Calculations on a Sb substitutional on Se (site 2 of 3) in a sheet of CuNb$_2$Se$_6$ (1 in 18) with HSE yield a N(E) within ~0.4 eV of E$_F$ of 0.282 states/eV per atom. With HSE, we obtain for Ge substituting for In (site 2 of 2) in La9In3O2 in P-3m1 (1 in 6) a N(E) within ~0.4 eV of E$_F$ of 0.680 states/eV per atom. With LDA, we obtain for an In substitutional on Ni in B20 nickel monosilicide (1 in 16) a N(E) within ~0.4 eV of E$_F$ of 0.356 states/eV per atom. With HSE, we obtain for trigonal RuAl$_6$Si$_2$ in P31m, #157 a N(E) within ~0.4 eV of E$_F$ of 0.239 states/eV per atom. With AM05, we obtain for an Ag substitutional on Pd in tetragonal FeCoPd$_2$P$_2$ in P-4m2, #115 (1 in 8) a N(E) within ~0.4 eV of E$_F$ of 0.541 states/eV per atom. With r²SCAN, we obtain for tetragonal BaRhIrSn$_2$ in P4/nmm, #129 a N(E) within ~0.4 eV of E$_F$ of 0.642 states/eV per atom. Calculations on a neutral missing S atom in tetragonal ordered In$_{0.5}$Al$_{0.5}$S in I4/mcm, #140 (32-atom cell) with HISS yield a N(E) within ~0.4 eV of E$_F$ of 0.026 states/eV per atom. With MS1, we obtain for tetragonal V$_2$Pt$_9$Ga in P4/mmm, #123 a N(E) within ~0.4 eV of E$_F$ of 0.611 states/eV per atom, a spin polarisation of the electronic states near the Fermi level of 32.32 % and a highest spin magnetic moment among all atomic sites of 1.340 μB.